Calculated properties

## Ti4CuNi (P4/mmm), at 8 GPa
HISS results
average DOS within approximately ±0.2 eV of the Fermi level: 0.451 states/eV per atom

## Ti5Nb4Ir intermetallic (P4/mmm, #123), using the Ti5Mo4Ir cell parameters
HSE06 results
average DOS within approximately ±0.2 eV of the Fermi level: 1.086 states/eV per atom

## Pt3SSe3Te2 (Cm, #8), +1% biaxial strain parallel to (001)
rMS-RPBEl results
average DOS within approximately ±0.2 eV of the Fermi level: 0.296 states/eV per atom

## SrAg3Al2 intermetallic (P6/mmm, #191), under uniaxial strain of -1.5% in the [0001] direction
AM05 results
average DOS within approximately ±0.2 eV of the Fermi level: 0.492 states/eV per atom
axial stress under uniaxial loading (tensile positive): -1.367 GPa

## cobalt iridium germanide CoIr3Ge2 (P-6m2, #187), 8 GPa
r2SCAN results
average DOS within approximately ±0.2 eV of the Fermi level: 0.561 states/eV per atom

## Cu2PbS2Te (Imm2, #44), 0.5 GPa
vdW-DF3-opt2 results
average DOS within approximately ±0.2 eV of the Fermi level: 0.722 states/eV per atom

## Ta6ZrRu (I4/mmm), on the lattice of Ta6VRu
SCAN+rVV10 results
average DOS within approximately ±0.2 eV of the Fermi level: 0.879 states/eV per atom

## IrNiCu3Al5 (Cm)
OFR2 results
average DOS within approximately ±0.2 eV of the Fermi level: 0.314 states/eV per atom

## NbMoCr3C2 (Cm), -1% uniaxial strain along [001]
HSE06 results
remark: doubtful: the average over energy may be far from the value at the Fermi level itself, and can even change the other way
average DOS within approximately ±0.2 eV of the Fermi level: 0.392 states/eV per atom

## Zr4Pd5In intermetallic (P4/mmm, #123)
HISS results
average DOS within approximately ±0.2 eV of the Fermi level: 0.615 states/eV per atom

## calcium molybdenum fluoride CaMoF6 (R-3m, #166), using the SrMoF6 cell parameters
MS-B86bl results
average DOS within approximately ±0.2 eV of the Fermi level: 0.689 states/eV per atom
spin polarization P close to the Fermi level: 100 %
largest atomic spin magnetic moment: 1.741 μB

## MnCoGa intermetallic (I4mm, #107)
PBEsol+SOC results
average DOS within approximately ±0.2 eV of the Fermi level: 0.986 states/eV per atom
largest atomic spin magnetic moment: 2.929 μB
largest absolute orbital contribution to an atom's magnetic moment: 0.055 μB

## Ti4MoGeSi2 (Imm2, #44)
PBEsol results
average DOS within approximately ±0.2 eV of the Fermi level: 0.635 states/eV per atom

## ScPdGa intermetallic (P63/mmc, #194)
WC+SOC results
average DOS within approximately ±0.2 eV of the Fermi level: 0.453 states/eV per atom

## Sc4FeZn3 (P4/mmm)
r2SCAN results
average DOS within approximately ±0.2 eV of the Fermi level: 0.643 states/eV per atom
Voigt–Reuss–Hill shear modulus: 52.60 GPa
VRH-averaged elastic modulus E: 132.2 GPa
elastic stiffness c11: 150.9 GPa
elastic stiffness c12: 53.75 GPa
elastic stiffness c13: 71.00 GPa

## Mo2Cr3Fe intermetallic (R-3m, #166)
optPBE-vdW results
average DOS within approximately ±0.2 eV of the Fermi level: 1.451 states/eV per atom